{"formula": "Zn35MoO36", "sg": "P3m1", "xc": "r2SCANh", "formation energy per atom [eV/atom]": -1.62}
{"formula": "Ba16ThTi7Se32", "sg": "Cm", "xc": "HSEsol", "formation energy per atom [eV/atom]": -1.90}
{"formula": "Pd6Al5", "sg": "Immm", "xc": "r²SCAN", "formation energy per atom [eV/atom]": -0.82}
{"formula": "ZnInAsTe", "sg": "R3m", "xc": "r2SCAN+rVV10", "formation energy per atom [eV/atom]": -0.44}
{"formula": "hafnium nickel phosphide (HfNi4P2)", "sg": "P42/mnm", "case": "no spin", "xc": "r²SCAN", "formation energy per atom [eV/atom]": -0.80}
{"formula": "lead zirconium sulfide (Pb2Zr3S8)", "sg": "C2/m", "xc": "r²SCAN", "formation energy per atom [eV/atom]": -1.44}
{"formula": "intermetallic CaGdZn4", "sg": "Imm2", "xc": "r²SCAN", "formation energy per atom [eV/atom]": -0.36}
{"formula": "lanthanum silver silicide (La3Ag4Si4)", "sg": "Immm", "xc": "r²SCAN", "formation energy per atom [eV/atom]": -0.55}
{"formula": "intermetallic LaPdHg", "sg": "P-62m", "xc": "r²SCAN", "formation energy per atom [eV/atom]": -0.79}
{"formula": "barium scandium oxide (Ba2Sc2O5)", "sg": "Pbam", "xc": "HSE06", "formation energy per atom [eV/atom]": -3.25}
{"formula": "Ag2 B1 In1 Se4", "sg": "I-4", "xc": "r2SCAN+rVV10", "formation energy per atom [eV/atom]": -0.31}
{"formula": "iron aluminum fluoride (FeAlF5)", "sg": "Immm", "xc": "r2SCAN+U", "formation energy per atom [eV/atom]": -3.29}